DFT results

AcAgPb (No. 186) / r²SCAN / heat of formation -0.59 eV per atom
SrThCu2Sn2 (No. 164) / r²SCAN / heat of formation -0.54 eV per atom
Cu3Cd2Zn (No. 166) / r²SCAN / heat of formation -0.05 eV per atom
ZrAuTl (No. 216) / r²SCAN / heat of formation -0.36 eV per atom
Ti2In5C (No. 164) / r²SCAN / heat of formation -0.35 eV per atom
Li2BeSi (No. 194) / r²SCAN / heat of formation -0.22 eV per atom
RbWO3F (No. 8) / r²SCAN / heat of formation -2.59 eV per atom
Na2ZnGeO4 (Pc) / r²SCAN+rVV10 / heat of formation -1.92 eV per atom
Si2N2Te (No. 36) / r²SCAN / heat of formation -0.73 eV per atom
Mg2ZnWN4 (No. 31) / r²SCAN / heat of formation -0.85 eV per atom
ZrMo5Tc6 (P4/mmm) / r²SCAN / heat of formation -0.03 eV per atom
Na2ZnSe2 (No. 36) / r²SCAN+rVV10 / heat of formation -1.11 eV per atom
Tl2CaSe2 (No. 166) / r²SCAN+rVV10 / heat of formation -1.17 eV per atom
Sc2Ru2Rh4C (No. 139) / r²SCAN+rVV10 / heat of formation -0.53 eV per atom
AcBiBr (No. 63) / vdW-DF3-opt2 / heat of formation -1.34 eV per atom
RbAg2VO4 (I-42m) / r²SCAN / heat of formation -1.63 eV per atom
In3AlAsP3 (No. 25) / HSE / heat of formation -0.42 eV per atom
RbBi2F7 (No. 12) / r²SCAN / heat of formation -2.68 eV per atom
LiSnP (No. 186) / LAK / heat of formation -0.31 eV per atom
Rb2TlIBr2 (No. 164) / GGA-PBEsol / heat of formation -1.31 eV per atom
NaBa4B3P6 (No. 229) / r²SCAN / heat of formation -0.81 eV per atom
Ga5As2PS3 (No. 25) / r²SCAN / heat of formation -0.61 eV per atom
YZnAlSi (No. 47) / r²SCAN / heat of formation -0.35 eV per atom
ScAu2Si2 (I4/mmm) / r²SCAN / heat of formation -0.40 eV per atom
Cs3PtAu2 (No. 194) / GGA-PBEsol / heat of formation -0.17 eV per atom
ThPd2B2C (No. 139) / r²SCAN / heat of formation -0.55 eV per atom
Zn3SiO5 (P1) / HSE / heat of formation -1.94 eV per atom
KPaO3 (P4/mbm) / r²SCAN / heat of formation -3.37 eV per atom
SrCu2GeSe4 (No. 40) / HSE / heat of formation -0.84 eV per atom
CaY2PtAs3 (No. 194) / r²SCAN / heat of formation -1.42 eV per atom
RbGeF3 (Amm2) / r²SCAN / heat of formation -2.56 eV per atom
ordered W0.5Mo0.5Te2 (No. 6), treated as non-magnetic / HSE / heat of formation -0.23 eV per atom